[r2SCANh] Pb9Zr4Ti3O24 (space group I4mm), no spin: calculated bandgap = 3.35 eV
[r²SCAN] (111) ScMgAl2 surface (space group P4/mmm): WF = 3.93 eV
[PET-MAD, by classical dynamics at 300 K] BaAu2Zn3 (space group C2/m), temperature: 1200: linear thermal expansion coefficient at 300 K from molecular dynamics with a universal interatomic potential = 20.2 ×10⁻⁶ K⁻¹
[r2SCAN+rVV10] pyrite-type MgSe2: formation energy = -1.00 eV per atom
[r2SCAN+rVV10] GaSbTe2 (space group R-3m): mean atomic volume = 28.8 A^3/atom
[r²SCAN] Sc5Co2In4 (space group Pbam): formation energy = -0.49 eV per atom
[r²SCAN] Sr3PdSb2 (space group Pnma): D_calc = 5.27 g/cm³, decomposition energy (negative if stable) = -28 meV atom⁻¹, cohesive energy = 3.58 eV per atom
[r2SCAN, against HSE06's band edges] diamond cubic Si (space group Fd-3m), Mn on Si's site: donor level below the CBM = 0.86 eV, acceptor energy level EA measured from the top of the valence band = 0.83 eV, ionization energy of the deepest defect level, measured from the nearer band edge = 0.31 eV